Simulation summary

We ran PBEsol on a (100) slab of La2Sb (I4/mmm) (7.0 Å thin film) (remark: doubtful: it includes the strain energy of another functional's geometry) and found that its specific surface energy is 1.03 J/m2.
When the (110) surface of Hf5CN4 (I4/m) (5.1 Å film) is calculated with vdW-DF-cx (remark: doubtful: it includes the strain energy of another functional's geometry), the specific surface energy is 2.60 J/m2.
We ran PET-MAD-S 1.6 (machine-learned potential) on a (100) slab of Ta5VC6 (C2/m) (13.2 Å thin film) and found that its specific surface energy is 1.28 J/m2.
We ran LDA on a (001) slab of Sc2InN3 (Immm) (14.4 Å thin film) (remark: doubtful: it includes the strain energy of another functional's geometry) and found that its specific surface energy is 2.98 J/m2.